crystal, space group, method, formation energy per atom [eV atom⁻¹]
NaTl2AlBr6, "P-3m1, No. 164", r²SCAN+rVV10, -1.22
CuBrCl, "Cm, No. 8", r²SCAN+U+rVV10, -0.60
AgAuGa2S4, "I-4, No. 82", r2SCAN meta-GGA, -0.54
Ba2Cu3O6, "Fmmm, No. 69", r2SCAN meta-GGA, -1.54
PdCuAg4, "C2/m, No. 12", r2SCAN meta-GGA, 0.01
TaNb5, "Cmmm, No. 65", r2SCAN meta-GGA, 0.00
BiMgSe2I, "C2/m, No. 12", r²SCAN+rVV10, -0.89
KIrZnH6, "P312, No. 149", r2SCAN meta-GGA, -0.28
AgTeCl, C2/m, r²SCAN+rVV10, -0.34
Li2MgTeSe4, "Imma, No. 74", r2SCAN meta-GGA, -0.88
La2As4O9, "P-1, No. 2", r2SCAN meta-GGA, -2.22
Ca4ScSn3, "I4/mcm, No. 140", r2SCAN meta-GGA, -0.78
Y3In11, Immm, r2SCAN meta-GGA, -0.29
BaSr2RhO5, Immm, r2SCAN meta-GGA, -2.38
BaSb2F8, C2/m, r²SCAN+rVV10, -2.98
VCrRuGe, "F-43m, No. 216", r2SCAN meta-GGA, -0.26